hybrid DFT (HSE06) run on TaNbPdSe6 in Cm finished: density of states within about 0.2 eV of the Fermi level = 0.128 states/eV per atom